CsCl-type CoSi in Pm-3m, W substituting for Co, 1 in 16 by DFT-r2SCAN → density of states within about 0.4 eV of the Fermi level 0.289 states/eV per atom, spin polarisation near the Fermi level -16.75 %, net spin moment of the cell 12.66 μB, largest spin moment on one atom 0.994 μB
Pt2Ni2Cu2Al9 in P-3m1, zinc at the aluminum position (Zn(Al)) (next to 6 Ni), sublattice concentration 1/27 by optB88-vdW → density of states within about 0.4 eV of the Fermi level 0.222 states/eV per atom
Sr3ZnN in R-3m, aluminum at the zinc position (Al(Zn)), sublattice concentration 1/7 by r²SCAN+rVV10 → density of states within about 0.4 eV of the Fermi level 0.718 states/eV per atom
TiNbGaAl in Pmmm, tin at the aluminum position (Sn(Al)), sublattice concentration 1/8 by DFT (LDA) → density of states within about 0.4 eV of the Fermi level 0.573 states/eV per atom
ScInAl in P-6m2, neutral indium-on-aluminum antisite defect (In(Al)), supercell size: 36 atoms by DFT-PBEsol → density of states within about 0.4 eV of the Fermi level 0.446 states/eV per atom
TiTa3Nb2C3 in P3m1 by rMS-RPBEl → density of states within about 0.4 eV of the Fermi level 0.502 states/eV per atom
Ti3VC3N in Cm by r²SCAN+SOC → density of states within about 0.4 eV of the Fermi level 0.327 states/eV per atom
Ti3SnC in Cmcm by DFT-PBEsol → density of states within about 0.4 eV of the Fermi level 0.670 states/eV per atom
cubic BaNbO3, gadolinium at the barium position (Gd(Ba)), sublattice concentration 1/8 by DFT-HSE06 → density of states within about 0.4 eV of the Fermi level 0.188 states/eV per atom, largest spin moment on one atom 6.928 μB
Pd3AgZn in C2/m by DFT-PBEsol → density of states within about 0.4 eV of the Fermi level 0.491 states/eV per atom
SrPd2Ga3 in P6/mmm by DFT-r2SCAN → density of states within about 0.4 eV of the Fermi level 0.479 states/eV per atom
Ni2B in Fm-3m, neutral Ni vacancy, 24-atom cell by SCAN → density of states within about 0.4 eV of the Fermi level 0.344 states/eV per atom
alpha-Ta2C in P-3m1, rhenium at the tantalum position (Re(Ta)), sublattice concentration 1/18 by MS0 → density of states within about 0.4 eV of the Fermi level 0.299 states/eV per atom
Ti2Zr2Se7Te in Pm by r²SCAN+rVV10 → density of states within about 0.4 eV of the Fermi level 0.239 states/eV per atom
Zr3Co2Ga4 in P-6 by DFT-PBEsol → density of states within about 0.4 eV of the Fermi level 0.562 states/eV per atom
Sc4ZrPd5 in P4/mmm, magnesium at the scandium position (Mg(Sc)) (site 2 of 2), dopant: Mg, 12.5% by DFT-PBEsol → density of states within about 0.4 eV of the Fermi level 0.737 states/eV per atom
Y3Ni8Ga in Cm by r²SCAN+SOC → density of states within about 0.4 eV of the Fermi level 0.746 states/eV per atom
Hf3Si in I4/mmm, neutral missing hafnium atom (v(Hf)) (site 2 of 2), supercell size: 36 atoms by vdW-DF-C09 → density of states within about 0.4 eV of the Fermi level 0.860 states/eV per atom
Sr5Cu3 in Fmmm, neutral missing copper atom (v(Cu)) (9-fold site), supercell size: 32 atoms by r²SCAN+SOC → density of states within about 0.4 eV of the Fermi level 0.722 states/eV per atom
Zr6FeGa2 in P-62m, neutral N interstitial, 27-atom cell by DFT (LDA) → density of states within about 0.4 eV of the Fermi level 0.997 states/eV per atom
Ti2MoAl in P4/mmm by MS-B86bl → density of states within about 0.4 eV of the Fermi level 0.691 states/eV per atom
HfTiSe2Te2 in P3m1, bismuth at the tellurium position (Bi(Te)) (site 2 of 4), sublattice concentration 1/12 by r²SCAN+D3(BJ) → density of states within about 0.4 eV of the Fermi level 0.340 states/eV per atom
LaYAg2 in Fm-3m by DFT-r2SCAN → density of states within about 0.4 eV of the Fermi level 0.843 states/eV per atom
Ca4Ag3Ge in R-3m by DFT-HSE06 → density of states within about 0.4 eV of the Fermi level 0.365 states/eV per atom
Ni2Si in Pnma by r²SCAN-L → density of states within about 0.4 eV of the Fermi level 0.415 states/eV per atom
IrPd3As8 in R-3, antimony at the arsenic position (Sb(As)) (next to 1 As and 3 Pd), sublattice concentration 1/16 by HISS → density of states within about 0.4 eV of the Fermi level 0.254 states/eV per atom
La3Te2S in P-3m1, bromine at the tellurium position (Br(Te)), sublattice concentration 1/8 by r²SCAN+SOC → density of states within about 0.4 eV of the Fermi level 0.645 states/eV per atom
Cu2CdGeSe2Te2 in Fmm2, Br substituting for Te, 1 in 8 by DFT (LDA) → density of states within about 0.4 eV of the Fermi level 0.285 states/eV per atom
Tl4Cr2F2I5Cl in C2/m by DFT-PBEsol → density of states within about 0.4 eV of the Fermi level 0.199 states/eV per atom, spin polarisation near the Fermi level 96.24 %, shear modulus (Hill average) 7.62 GPa, Young's modulus (Hill average) 20.99 GPa, highest zone-centre vibration of the computed cell 375.8 cm⁻¹, largest spin moment on one atom 3.256 μB
Al4HfZr2C6 in R3m, indium at the aluminum position (In(Al)) (site 2 of 4), sublattice concentration 1/16 by mBEEF → density of states within about 0.4 eV of the Fermi level 0.131 states/eV per atom
CaYNi2As2 in P-3m1 by DFT-PBEsol → density of states within about 0.4 eV of the Fermi level 0.557 states/eV per atom
MnNi6Zn in P4/mmm, neutral missing nickel atom (v(Ni)) (site 2 of 2), supercell size: 32 atoms by HLE17 → density of states within about 0.4 eV of the Fermi level 0.769 states/eV per atom, spin polarisation near the Fermi level -56.79 %, net spin moment of the cell 24.92 μB, largest spin moment on one atom 4.004 μB